Re3PS3 in P-1 by HSE => computed VBM–CBM gap 0.9 eV
CaBiO2I in Cmcm by G0W0 with spin-orbit coupling => computed VBM–CBM gap 4.2 eV